Computed values

We ran ωB97M-V//ωB97X-D3(BJ) on the exchange reaction RuH3Cl(g) + SiH4(g) → RuH4(g) + SiH3Cl(g) (remark: not checked against measurements; a species has a lower, rearranged form; a species is a high-lying singlet, not what would really form) and found that its reaction enthalpy at 298 K is -17.1 kJ/mol, its Gibbs energy of reaction at 100 °C and 1 bar is -16.6 kJ/mol, its Gibbs energy of reaction at 200 °C and 1 bar is -16.3 kJ/mol, its Gibbs energy of reaction at 300 °C and 1 bar is -16.1 kJ/mol and its Gibbs energy of reaction at 400 °C and 1 bar is -15.8 kJ/mol.

We ran ωB97M-V//ωB97X-D3(BJ) on the exchange reaction PtCl2(CO)2(g) + Ga(CH3)3(g) → Pt(CH3)Cl(CO)2(g) + Ga(CH3)2Cl(g) (remark: not checked against measurements) and found that its reaction enthalpy at 298 K is -87.6 kJ/mol, its Gibbs energy of reaction at 100 °C and 1 bar is -91.2 kJ/mol, its Gibbs energy of reaction at 200 °C and 1 bar is -92.2 kJ/mol, its Gibbs energy of reaction at 300 °C and 1 bar is -93.2 kJ/mol and its Gibbs energy of reaction at 400 °C and 1 bar is -94.2 kJ/mol.

We ran PW6B95-D3(BJ)//ωB97X-D3(BJ) on the gas-phase ligand exchange NbH2Cl3 + SiH4 → NbH3Cl2 + SiH3Cl (remark: not checked against measurements) and found that its reaction enthalpy at 298 K is 46.2 kJ/mol.

We ran PBE0-D3(BJ)//ωB97X-D3(BJ) on the gas-phase reaction ZrCl2I2 + HI → ZrClI3 + HCl (remark: the same calculation in ωB97M-V missed its lab check on transition metals' reaction enthalpies) and found that its reaction enthalpy at 298 K is 9.5 kJ/mol.

We ran PW6B95-D3(BJ)//ωB97X-D3(BJ) on the exchange reaction YCl3(g) + AlH(CH3)2(g) → YHCl2(g) + Al(CH3)2Cl(g) (remark: not checked against measurements) and found that its reaction enthalpy at 298 K is 60.8 kJ/mol.

We ran ωB97M-V//ωB97X-D3(BJ) on the gas-phase ligand exchange Hf(N(CH3)2)3Cp + SiH2Cl2 → Hf(N(CH3)2)2CpCl + SiH2ClN(CH3)2 (remark: not checked against measurements) and found that its reaction enthalpy at 298 K is -94.4 kJ/mol, its Gibbs energy of reaction at 100 °C and 1 bar is -96.0 kJ/mol, its Gibbs energy of reaction at 200 °C and 1 bar is -96.5 kJ/mol, its Gibbs energy of reaction at 300 °C and 1 bar is -96.9 kJ/mol and its Gibbs energy of reaction at 400 °C and 1 bar is -97.3 kJ/mol.

When the gas-phase insertion SiH2I2 + SiHCl → SiH2ISiHClI is calculated with CCSD(T)//ωB97X-D3(BJ), the reaction enthalpy at 298 K is -193.6 kJ/mol.

We ran PBE0-D3(BJ)//ωB97X-D3(BJ) on the gas-phase addition MoO2(C5H7O2)2 + HCHO → Mo(HCOO)(C5H7O2)2(OH) (acac: acetylacetonate) (remark: not checked against measurements) and found that its reaction enthalpy at 298 K is -116.7 kJ/mol.

We ran r²SCAN-D4//ωB97X-D3(BJ) on the gas-phase protolysis GeHI3 + HI → GeI4 + H2 and found that its reaction enthalpy at 298 K is -64.8 kJ/mol.

When the gas-phase ligand exchange PtF6 + TiCl4 → PtClF5 + TiCl3F is calculated with r²SCAN-D4//ωB97X-D3(BJ) (remark: not checked against measurements; strong spin-orbit coupling is left out), the reaction enthalpy at 298 K is -96.7 kJ/mol.

We ran PW6B95-D3(BJ)//ωB97X-D3(BJ) on the gas-phase reaction AlF2I + HI → AlFI2 + HF and found that its reaction enthalpy at 298 K is 33.6 kJ/mol.

We ran PW6B95-D3(BJ)//ωB97X-D3(BJ) on the gas-phase abstraction Ni(Me-amd)2 + OH → Ni(CH3NC(CH3)NCH2)(Me-amd) + H2O (Me-amd: N,N'-dimethylacetamidinate) (remark: the same calculation in ωB97M-V missed its lab check on transition metals' reaction enthalpies; spin-contaminated) and found that its reaction enthalpy at 298 K is -149.4 kJ/mol.

We ran PW6B95-D3(BJ)//ωB97X-D3(BJ) on the gas-phase protolysis Ni(CH2CHCH2)Cp + CH3CH2OH → Ni(CH3CH2O)Cp + CH3CHCH2 (remark: the same calculation in ωB97M-V missed its lab check on transition metals' reaction enthalpies) and found that its reaction enthalpy at 298 K is 7.1 kJ/mol.

We ran PW6B95-D3(BJ)//ωB97X-D3(BJ) on the gas-phase protolysis IrCl(CO)3 + HN(CH3)2 → Ir(N(CH3)2)(CO)3 + HCl (remark: the same calculation in ωB97M-V missed its lab check on transition metals' reaction enthalpies) and found that its reaction enthalpy at 298 K is 95.1 kJ/mol.

We ran r²SCAN-D4//ωB97X-D3(BJ) on the gas-phase reaction Pt(CH3)2(CO)2 + HBr → Pt(CH3)Br(CO)2 + CH4 (remark: the same calculation in ωB97M-V missed its lab check on transition metals' reaction enthalpies) and found that its reaction enthalpy at 298 K is -122.4 kJ/mol.

When the gas-phase addition of GeH4 to MoO2Cl2 to form Mo(GeH3O)(OH)Cl2 is calculated with CCSD(T)//ωB97X-D3(BJ) (remark: not checked against measurements), the reaction enthalpy at 298 K is 15.1 kJ/mol.

We ran PW6B95-D3(BJ)//ωB97X-D3(BJ) on the gas-phase abstraction W(CH3)6 + OH → W(CH2)(CH3)5 + H2O (remark: the same calculation in ωB97M-V missed its lab check on transition metals' reaction enthalpies; a species has a lower, rearranged form) and found that its reaction enthalpy at 298 K is -85.9 kJ/mol.

We ran ωB97M-V//ωB97X-D3(BJ) on the gas-phase ligand exchange Co(tmeda)Cl2 + AlH(CH3)2 → CoH(tmeda)Cl + Al(CH3)2Cl (tmeda: tetramethylethylenediamine) (remark: not checked against measurements) and found that its reaction enthalpy at 298 K is 8.4 kJ/mol, its Gibbs energy of reaction at 100 °C and 1 bar is 4.0 kJ/mol, its Gibbs energy of reaction at 200 °C and 1 bar is 2.5 kJ/mol, its Gibbs energy of reaction at 300 °C and 1 bar is 0.8 kJ/mol and its Gibbs energy of reaction at 400 °C and 1 bar is -0.9 kJ/mol.

We ran CCSD(T)//ωB97X-D3(BJ) on the gas-phase reaction WF6 + HBr → WBrF5 + HF (remark: the same calculation in ωB97M-V missed its lab check on transition metals' reaction enthalpies) and found that its reaction enthalpy at 298 K is 40.5 kJ/mol.

When the gas-phase silylation Ni(Me-amd)2 + SiH4 → Ni(Me-amd)(SiH3) + HMe-amd (HMe-amd: N,N'-dimethylacetamidine, Me-amd: N,N'-dimethylacetamidinate) is calculated with ωB97M-V//ωB97X-D3(BJ) (remark: not checked against measurements), the reaction enthalpy at 298 K is 111.6 kJ/mol, the Gibbs energy of reaction at 100 °C and 1 bar is 81.6 kJ/mol, the Gibbs energy of reaction at 200 °C and 1 bar is 72.6 kJ/mol, the Gibbs energy of reaction at 300 °C and 1 bar is 63.3 kJ/mol and the Gibbs energy of reaction at 400 °C and 1 bar is 53.8 kJ/mol.

When the gas-phase abstraction pathway from Zn(C2H5)2 + CH3 to Zn(C2H4)(C2H5) + CH4 is calculated with ωB97M-V//ωB97X-D3(BJ), the reaction enthalpy at 298 K is -49.9 kJ/mol, the Gibbs energy of reaction at 100 °C and 1 bar is -47.5 kJ/mol, the Gibbs energy of reaction at 200 °C and 1 bar is -46.8 kJ/mol, the Gibbs energy of reaction at 300 °C and 1 bar is -46.1 kJ/mol and the Gibbs energy of reaction at 400 °C and 1 bar is -45.4 kJ/mol.

When the abstraction reaction Hf(CH3O)4 + Cl → Hf(CH3O)3(HCHO) + HCl in the gas phase is calculated with PBE0-D3(BJ)//ωB97X-D3(BJ) (remark: the same calculation in ωB97M-V missed its lab check on transition metals' reaction enthalpies), the reaction enthalpy at 298 K is -44.9 kJ/mol.

When the gas-phase oxidative addition WCp2 + GeH4 → WH(GeH3)Cp2 is calculated with PW6B95-D3(BJ)//ωB97X-D3(BJ) (remark: the same calculation in ωB97M-V missed its lab check on transition metals' reaction enthalpies; strong spin-orbit coupling is left out), the reaction enthalpy at 298 K is -205.0 kJ/mol.

When the gas-phase reaction WH3(O)F + H2 → WH4(O) + HF is calculated with r²SCAN-D4//ωB97X-D3(BJ) (remark: the same calculation in ωB97M-V missed its lab check on transition metals' reaction enthalpies), the reaction enthalpy at 298 K is 200.3 kJ/mol.